Simulation summary

| Formula | Symmetry | Functional | Result | experiment |
|---|---|---|---|---|
| MoThCs2O6 | Fm-3m | HSE06 | formation energy -2.4 eV per atom | - |
| ordered Cs3Br0.5Cl0.5 | Fm-3m | r²SCAN+rVV10 | atomic volume 87 Å³ per atom | - |
| Ni4TaHf | P4/mmm | r2SCAN | magnetic moment per atom 0.0 μB/atom | - |
| MnLiGeF7 | P2 | HSE06 | theoretical E_g (direct) 4.34 eV | - |
| TlCl3 | C2/m | rev-vdW-DF2 | mass per unit volume 4.56 g/cm3; ΔE vs. competing phases -52 meV per atom | density 4.7 g/cm³ (monoclinic) |
| rocksalt ScAs | - | PBE | mass per unit volume 4.83 g/cm3; cohesive energy 4.93 eV per atom; total density of states (TDOS) at E_F 0.14 per eV per atom | cohesive energy 945 kJ/mol (heats of formation) |
| Ni2CoSc3Sb3 | P3m1 | r2SCAN | magnetic moment per atom 0.0 μB/atom | - |
| ZrTe3I2O18 | P-3 | r2SCAN | mass per unit volume 5.88 g/cm3; ΔE vs. competing phases 75 meV per atom; cohesive energy 3.70 eV per atom | - |
| ReMo2O8 | C2/m | r²SCAN+rVV10 | mass per unit volume 5.67 g/cm3; cohesive energy 5.82 eV per atom | - |
| CuBaTeF | P4/nmm | r²SCANh | magnetic moment per atom 0.0 μB/atom | - |
| AlKICl3 | Pna21 | r2SCAN | formation energy -1.8 eV per atom | - |
| K3As7 | P21/m | r²SCAN+rVV10 | mass per unit volume 3.42 g/cm3; ΔE vs. competing phases 43 meV per atom; cohesive energy 2.82 eV per atom | - |